* bare monoclinic ZrO2(-111), C atom (bonded to H, N and 2 C; one of 2 alike) of intact adsorbed SiH3(NiPr2), coverage 0.75 per nm²: PBEsol ΔSCF on r2SCAN+rVV10 geometries (remark: its lab check passed, but had no case like this) core-level C 1s binding energy (from the vacuum level of the adsorbate-free surface, calibrated to one measured line) 290.32 eV
* β-Si3N4 (0001) covered by 6.0 F and 6.0 NH per square nanometre, C atom (bonded to H, O and 2 C) of intact adsorbed AlMe2(OiPr), coverage = 0.67/nm2: r2SCAN ΔSCF on r2SCAN+rVV10 geometries (remark: its lab check passed, but had no case like this; at best metastable, as a reacted form is lower) core-level C 1s binding energy (from the vacuum level of the adsorbate-free surface, calibrated to one measured line) 291.02 eV
* hydroxylated monoclinic HfO2(-111), with 2.3 terminal OH, 2.3 bridging OH and 2.3 H2O per nm², C atom (in C2H5Zn; bonded to 2 H, C and Zn) of the adsorbed product of the step O-H* + ZnEt2 → O-ZnEt* + C2H6, coverage 0.76 per nm²: r2SCAN ΔSCF on r2SCAN+rVV10 geometries (remark: its lab check passed, but had no case like this; the product may have lower forms) core-level C 1s binding energy (from the vacuum level of the adsorbate-free surface, calibrated to one measured line) 288.53 eV
* clean Cu(111), C atom (in C11H10Co2O5; bonded to H, C and 2 Co) of the adsorbed product of the step CCTBA → CO* + C11H10Co2O5* (CCTBA dissociates at its Co-C bond), coverage = 1.14/nm2: PBEsol ΔSCF on r2SCAN+rVV10 geometries (remark: its lab check passed, but had no case like this; the product may have lower forms) core-level C 1s binding energy (from the Fermi level, calibrated to one measured line) 283.95 eV
* clean Si(100)-p(2×2) surface with asymmetric dimers, C atom (bonded to 2 H, N and C; C-N 1.46 Å, C-C 1.53 Å; one of 2 alike) of intact adsorbed Hf(NEtMe)4, coverage = 0.42/nm2: PBEsol ΔSCF on r2SCAN+rVV10 geometries (remark: its lab check passed, but had no case like this) core-level C 1s binding energy (from the vacuum level of the adsorbate-free surface, calibrated to one measured line) 290.58 eV
* clean Mo(110), C atom (bonded to 3 H and N) of intact adsorbed HNEtMe, coverage = 0.89/nm2: r2SCAN ΔSCF on r2SCAN+rVV10 geometries (remark: its lab check passed, but had no case like this) core-level C 1s binding energy (from the Fermi level, calibrated to one measured line) 285.86 eV
* hydroxylated (0001) surface of α-Al2O3 with OH coverages of 5.1 nm⁻² (terminal) and 5.1 nm⁻² (bridging), C atom (bonded to H and 2 C; one of 3 alike) of intact adsorbed pyridine, coverage = 0.73/nm2: r2SCAN ΔSCF on r2SCAN+rVV10 geometries (remark: a bond of the surface opens) core-level C 1s binding energy (from the vacuum level of the adsorbate-free surface, calibrated to one measured line) 291.41 eV
* hydroxylated α-cristobalite SiO2(101) (single silanols, 4.9 OH/nm²), C atom (bonded to H, O and 2 C; one of 4 alike) of intact adsorbed Zr(OiPr)4, coverage = 0.61/nm2: r2SCAN ΔSCF on r2SCAN+rVV10 geometries (remark: its lab check passed, but had no case like this; at best metastable, as a reacted form is lower) core-level C 1s binding energy (from the vacuum level of the adsorbate-free surface, calibrated to one measured line) 291.36 eV
* (2×2)-O_fcc/Ir(111) at θ_O = 0.25, C atom (in C4H11NSi; bonded to 2 H, N and C; one of 2 alike) of reacted SiH3(NEt2) (split into C4H11NSi (on Ir and O), OH (with O from the slab, with no bond to the surface) and H (on Ir)), coverage = 0.98/nm2: PBEsol ΔSCF on r2SCAN+rVV10 geometries (remark: its lab check passed, but had no case like this; other products may be lower) core-level C 1s binding energy (from the Fermi level, calibrated to one measured line) 284.96 eV
* hydroxylated β-Ga2O3(010), with 5.8 terminal OH and 5.8 bridging OH per nm², C atom (in CH3Ga; bonded to 3 H and Ga) of the adsorbed product of the step O-H* + O-GaMe2* → (O)2GaMe* + CH4 (earlier: GaMe3 binds at O-H and loses Me as CH4), coverage 0.73 per nm²: HSE06 ΔSCF on r2SCAN+rVV10 geometries (remark: its lab check passed, but had no case like this; the product may have lower forms) core-level C 1s binding energy (from the vacuum level of the adsorbate-free surface, calibrated to one measured line) 288.55 eV
* pristine GaAs (110) facet, C atom (bonded to 3 H and N; one of 4 alike) of intact adsorbed SiMe2(NMe2)2, coverage = 0.74/nm2: PBEsol ΔSCF on r2SCAN+rVV10 geometries (remark: its lab check passed, but had no case like this) core-level C 1s binding energy (from the vacuum level of the adsorbate-free surface, calibrated to one measured line) 290.87 eV
* clean Rh(111), C atom (in C8H13Pt; bonded to 3 C and Pt) of the adsorbed product of the step Pt(MeCp)Me3 → Pt(MeCp)Me2* + Me*, coverage = 1.01/nm2: r2SCAN ΔSCF on r2SCAN+rVV10 geometries (remark: its lab check passed, but had no case like this; the product may have lower forms; a charge-transfer final state, so the main line may lie higher) core-level C 1s binding energy (from the Fermi level, calibrated to one measured line) 284.04 eV